First-principles data

[MACE-MPA-0 (machine-learned potential)] Zr3Fe in Cmcm, Ru-on-Fe substitution, site fraction 1/6: substitution energy = -0.49 eV
[SOGGA] MgZr2In in P4/mmm, Pb substituting for Mg, 1 in 8: density of states within about 0.4 eV of the Fermi level = 0.836 states/eV per atom
[N12-SX] Rb2CuAuCl6 in I4/mmm: calculated smallest direct gap = 1.424 eV
[HLE16] Cs2AuBi in Cmcm, Te-on-Bi substitution, site fraction 1/8: largest spin moment on one atom = 0.077 μB
[LDA] palmierite-type Ba3Nb2O8, Ir-on-Nb substitution, site fraction 1/4: calculated gap between filled and empty levels = 0.764 eV
[optB86b-vdW] NbW2S3Te3 in Cm, free-standing 2D crystal, 1L: density of states within about 0.2 eV of the Fermi level = 0.454 states/eV per atom
[HISS] Ni2Sn2Sb in P-1, As-on-Sb substitution, site fraction 1/6: density of states within about 0.4 eV of the Fermi level = 0.306 states/eV per atom
[r²SCAN] CaYAgS3 (001) surface in P2_1/m, slab thickness = 8.8 Å: ionization energy = 5.32 eV
[r²SCAN] Ti6AlSnC2 in Fm-3m: transverse speed of sound in a polycrystal = 3.856 km/s, elastic Debye temperature = 522.0 K
[MACE-MPA-0 (machine-learned potential)] ordered TaPbSe1.5S0.5 in Cm: highest zone-centre vibration of the computed cell = 325.0 cm⁻¹, energy of mixing from TaPbSe2 and TaPbS2 in the P63/mmc structure = 3.837 meV/atom
[HSE] Tl2SeCl2Br4 in I4/m, (101) surface, 17.4 Å film: calculated smallest direct gap = 2.674 eV
[SevenNet-0 (machine-learned potential)] Hf3Co2Ge3 in Cmcm: volume = 16.1 Å³ per atom
[GGA-PBEsol] ZrRuNiIn (110) surface in F-43m, slab thickness = 6.7 Å: density of states within about 0.2 eV of the Fermi level = 0.780 states/eV per atom
[HSE] CaTaN2 in R-3m, (10-10) surface, 9.1 Å film: work function = 3.88 eV
[GGA-PBEsol] HfTi2Ga2 in P4/mbm, Hg substituting for Ga, 25% Hg: density of states within about 0.4 eV of the Fermi level = 1.045 states/eV per atom
[DD-r²SCANH] Zr2N2Se in P6_3/mmc: calculated widest gap near the Fermi level = 1.232 eV, calculated gap between filled and empty levels = 1.232 eV
[LDA] Ni2Si in P-62m: formation energy = -0.66 eV per atom; vs experiment: Ni2Si (δ, orthorhombic, Pnma): formation enthalpy = -33.6 kcal/mol
[BLYP] Ag2PdF4, slab cut parallel to the (010) plane, approximately 9 Å thick, indexed in the unit cell of the ordered structure: ionization energy = 5.52 eV
[GGA-PBEsol] ordered Hf0.25Ti0.75N in I4/mmm: density of states within about 0.4 eV of the Fermi level = 0.420 states/eV per atom
[r²SCAN] InCdTiCl6 in P312: lattice constant a = 6.662 Å, lattice constant c = 6.751 Å
[PET-OMat-S (machine-learned potential)] VPt2SSe5, neutral Pt vacancy (next to 6 Se) in a sheet, 27-atom simulation cell, with respect to the elemental phases: formation energy = 2.09 eV
[SCAN] hexagonal Ga2S3 in P61, Au substituting for Ga (site 1 of 2), 1 in 12: calculated widest gap near the Fermi level = 1.515 eV, calculated gap between filled and empty levels = 1.515 eV; vs experiment: undoped Ga2S3 (α, monoclinic, Cc): optical gap = 3.44 eV
[HSE] MgPt5As in P4/mmm: density of states within about 0.4 eV of the Fermi level = 0.328 states/eV per atom
[r²SCAN] FeNiGa2 in P4/mmm, Zn-on-Fe substitution, site fraction 1/8: lattice constant a = 4.180 Å, lattice constant c = 2.841 Å, mean distance from the doped site to its 8 nearest neighbours = 2.580 Å, change in volume per atom = 5.904 %